First-principles data

| compound | symmetry | system | method | remark | result |
|---|---|---|---|---|---|
| La2Ir3AgGa4 | P-4m2, #115 | - | SOGGA | - | average DOS within approximately ±0.4 eV of the Fermi level 0.701 states/eV per atom |
| Nb2Co7(001) surface | C2/m, #12 | film 5.8 angstroms in thickness | HSE03 | doubtful | work function φ 4.58 eV |
| L12 Ni3Si | - | Pt-on-Si substitution, substitution level 1/8 | AM05 | - | average DOS within approximately ±0.4 eV of the Fermi level 0.939 states/eV per atom |
| MnGa2 | P4/mmm, #123 | Mo-on-Mn substitution, 12.5% Mo doping | r²SCAN | - | average DOS within approximately ±0.4 eV of the Fermi level 0.418 states/eV per atom; spin polarisation of the electronic states near the Fermi level -6.22 %; cell spin magnetic moment 15.56 μ_B; maximum atom-resolved spin moment 2.944 μ_B |
| WTiMo2S8 | P3m1, #156 | Nb-on-Mo substitution (site 1 of 2), substitution level 1/6 | GGA-PBEsol | doubtful: it includes the strain energy of another functional's geometry | ΔE_sub -0.47 eV |
| MgIr2O6 | P42/mnm | neutral Mg vacancy, 36-atom cell | r²SCAN | - | average DOS within approximately ±0.4 eV of the Fermi level 0.491 states/eV per atom |
| W2SnS5Te | Cm, #8 | - | HSE | - | calculated minimum vertical band gap 1.183 eV |
| LiZnCdGaSe4 | I-4 | - | GGA-PBEsol | - | effective mass of electrons 0.14 m_e |
| Y5RuIr4 | P4/mmm | (110) surface, 9.6 Å film | HSE | - | work function φ 3.64 eV |
| WSnS2Te2 | P1 | - | r2SCAN+D3(BJ) | - | unit cell dimension a 3.593 Å; unit-cell edge length b 6.342 Å; c lattice constant 13.44 Å |
| CoSb2O6 | P-31m | - | r²SCAN | not the ground state | effective mass of electrons 0.29 m_e |
| tetragonal Zn2TiO4 | - | Bi-on-Zn substitution (6-fold site), substitution level 1/8 | PBEsol+U | - | cell spin magnetic moment 1 μ_B; maximum atom-resolved spin moment 0.739 μ_B |
| Pt2NiSi4(11-20) surface | R-3m, #166 | film 3.8 angstroms in thickness | GGA-PBEsol | - | γ_surf 1.45 J m-2 |
| ordered Sc0.2In0.8N | Cm, #8 | Al-on-In substitution (site 4 of 4), substitution level 1/12 | r2SCAN+D3(BJ) | - | ΔE_sub -2.73 eV |
| ZrTi2N3 | I4/mmm | neutral Ti vacancy, 30-atom cell, from the pure elements | SevenNet-l3i5 (machine-learned potential) | - | defect formation energy 2.99 eV |
| Mg4Au3Ga(110) surface | P4/mmm, #123 | film 11.6 angstroms in thickness | r2SCAN+SOC | - | average DOS within approximately ±0.2 eV of the Fermi level 0.320 states/eV per atom |